TaYO$_4$ [Cmc2$_1$] | DFT-r2SCAN | harmonic average of the effective mass of holes over crystal directions 2.112 mₑ
C$_2$H$_5$O$_3$Re [P2$_1$/c], at 3 GPa | SCAN (remark: doubtful) | harmonic average of the effective mass of holes over crystal directions 4.448 mₑ
K$_2$CO$_3$ [P2$_1$/m], at the lattice parameters of Ag$_2$CO$_3$ | DFT-r2SCAN (remark: doubtful) | harmonic average of the effective mass of holes over crystal directions 2.917 mₑ
Sr$_2$Ba$_2$Se$_3$Te [I4/mmm], at 2 GPa | TM | harmonic average of the effective mass of holes over crystal directions 0.426 mₑ
CH$_3$SnNO [Pnma] | rVV10 | harmonic average of the effective mass of holes over crystal directions 3.154 mₑ
C$_{12}$H$_{16}$CdN$_2$S$_8$ [C2/m] | DFT (LDA) (remark: doubtful) | harmonic average of the effective mass of holes over crystal directions 2.801 mₑ
MnSrBaO$_4$ [I4mm] | vdW-DF | harmonic average of the effective mass of holes over crystal directions 1.919 mₑ | maximum spin magnetic moment on a single atom 2.478 μ_B
Ga$_3$Fe [P4$_2$/mnm] | DFT-PBEsol | harmonic average of the effective mass of holes over crystal directions 1.265 mₑ
Mg$_2$Cd$_3$Se$_4$Te [R3m] | BEEF-vdW | harmonic average of the effective mass of holes over crystal directions 0.289 mₑ
ZrAu$_3$NaSe$_2$S$_2$ [Cmm2] | DFT-r2SCAN | harmonic average of the effective mass of holes over crystal directions 0.525 mₑ | median photon energy of the optical transitions 4.068 eV
Na3AuTe2 [I4132] | DFT-PBEsol (remark: doubtful) | harmonic average of the effective mass of holes over crystal directions 1.965 mₑ
HgCdMgTe$_3$ [C222$_1$] | PBEsol+D3(BJ) | harmonic average of the effective mass of holes over crystal directions 0.187 mₑ
FeCuBr$_2$I$_2$ [P1], (010) plane strained biaxially by -1% | DFT-PBEsol | harmonic average of the effective mass of holes over crystal directions 1.221 mₑ | maximum spin magnetic moment on a single atom 3.464 μ_B | strain energy 0.446 meV/atom | avg. in-plane stress (+ = tension) -0.225 GPa
BiLi$_3$O$_4$ [I$\bar{4}$2m] | r2SCAN-L | harmonic average of the effective mass of holes over crystal directions 1.256 mₑ
Y$_2$SrTe$_4$ [P2/m] | DFT-r2SCAN | harmonic average of the effective mass of holes over crystal directions 0.373 mₑ | isotropic shear modulus μ (Hill approximation) 21.20 GPa | Young's modulus E in the Hill approximation 52.35 GPa | ν$_H$ 0.234 | longitudinal wave velocity of the polycrystalline aggregate 3.513 km s⁻¹
Sn$_4$ZrS$_7$Se$_3$ [P3m1] | r2SCAN+rVV10 | harmonic average of the effective mass of holes over crystal directions 0.372 mₑ
ZnYGaSe2Te2 [C2] | TASK | harmonic average of the effective mass of holes over crystal directions 0.555 mₑ
Sc3GaAl3N7 [R3m] | DFT-PBEsol | harmonic average of the effective mass of holes over crystal directions 0.640 mₑ
WBi$_2$O$_6$ [C2/m], under uniaxial strain of -4.5% in the [010] direction | DFT-r2SCAN | harmonic average of the effective mass of holes over crystal directions 2.490 mₑ | uniaxial tensile stress (negative in compression) -11.88 GPa
BiYLa$_2$O$_4$Te$_2$ [Amm2], under uniaxial strain of -1% in the [010] direction | DFT-PBEsol | harmonic average of the effective mass of holes over crystal directions 0.602 mₑ | strain energy 0.871 meV/atom | uniaxial tensile stress (negative in compression) -1.316 GPa
C$_4$H$_9$N$_7$ [P2$_1$/m], at 4 GPa | PBEsol+D3 (remark: doubtful) | harmonic average of the effective mass of holes over crystal directions 7.135 mₑ
CsRbAgP [P21/m] | rSCAN | harmonic average of the effective mass of holes over crystal directions 1.544 mₑ
Zn$_5$HgSTe$_3$Se$_2$ [Pm] | DFT-r2SCAN | harmonic average of the effective mass of holes over crystal directions 0.253 mₑ
K2InH5 [P4/mmm] | vdW-DF-cx | harmonic average of the effective mass of holes over crystal directions 0.710 mₑ | isotropic shear modulus μ (Hill approximation) 10.15 GPa | Young's modulus E in the Hill approximation 25.35 GPa | elastic stiffness coefficient c$_{11}$ 33.19 GPa | elastic stiffness coefficient c$_{12}$ 1.04 GPa